Calculated properties

Within LDA, MnCuP (space group Pnma) is found to have a spin polarization ratio near the Fermi energy of -32.54 % and a maximum local spin moment of 1.115 Bohr magnetons. BaO6Ru2Sr (space group P4/mmm) (-1.5% biaxial strain in the (001) plane) was studied in LDA (remark: doubtful), where its spin polarization ratio near the Fermi energy equals 9.70 % and its maximum local spin moment equals 0.846 Bohr magnetons. LuMn5 (space group P6/mmm) (on the lattice of LuNi5) was studied in PBE (remark: doubtful), where its spin polarization ratio near the Fermi energy equals 48.56 %. CaIrO3 (space group Cmcm) (at 4 GPa) was studied in PBEsol, where its spin polarization ratio near the Fermi energy equals -10.09 %. Co3Li4MnO8 (space group R-3m) (-2% biaxial strain in the (0001) plane) was studied in PBEsol (remark: doubtful: the average over energy may be far from the value at the Fermi level itself, and can even change the other way), where its spin polarization ratio near the Fermi energy equals -65.13 %. Within LDA, AlMn2V (space group P4/mmm) (remark: doubtful: the average over energy may be far from the value at the Fermi level itself, and can even change the other way) is found to have a spin polarization ratio near the Fermi energy of -62.67 %. N3VW2 (space group P-6) was studied in optB88-vdW (remark: doubtful), where its spin polarization ratio near the Fermi energy equals 23.96 % and its maximum local spin moment equals 0.478 Bohr magnetons. Within PBE, CeTi2Ge2Sb (space group P4mm) is found to have a spin polarization ratio near the Fermi energy of 44.02 % and a maximum local spin moment of 0.661 Bohr magnetons. Sr2RuBiO6 (space group P4/mmm) (on the lattice of Sr2RuNbO6) was studied in PBE (remark: doubtful), where its spin polarization ratio near the Fermi energy equals -48.88 %. Within PBEsol, Fe4Se3Te (space group Pmm2) (+2% biaxial strain in the (001) plane) (remark: doubtful) is found to have a spin polarization ratio near the Fermi energy of -43.63 % and an E_strain of 5.601 meV atom⁻¹. MnFePtCo (space group P4mm) (-4.5% uniaxial strain along [001], other dimensions held) was studied in PBEsol (remark: doubtful), where its spin polarization ratio near the Fermi energy equals -38.28 %. Within PBEsol, Ba3O7Ru2 (space group I4/mmm) (+2% uniaxial strain along [001]) is found to have a spin polarization ratio near the Fermi energy of -2.03 % and an E_strain of 2.013 meV atom⁻¹. BaO6RuSrTi (space group P4mm) (-2.25% biaxial strain in the (110) plane, other dimensions held) was studied in PBE (remark: doubtful), where its spin polarization ratio near the Fermi energy equals 8.59 %, its maximum local spin moment equals 0.211 Bohr magnetons and its E_strain equals 17.50 meV atom⁻¹. Cu2O4SnZn (space group P-3m1) was studied in PBEsol, where its spin polarization ratio near the Fermi energy equals -42.91 % and its maximum local spin moment equals 0.170 Bohr magnetons. Within PBE, an isolated sheet of SbSe4V (+1.6% uniaxial strain in its plane, at right angles to a shortest lattice vector, other dimensions held) (remark: doubtful) is found to have a spin polarization ratio near the Fermi energy of 37.21 %. Fe3MnPd2Pt2 (space group P4mm) (-3.6% uniaxial strain along [001], other dimensions held) was studied in PBE, where its spin polarization ratio near the Fermi energy equals -50.94 %, its maximum local spin moment equals 3.649 Bohr magnetons, its E_strain equals 15.93 meV atom⁻¹ and its σ (uniaxial, tension positive) equals -10.28 GPa.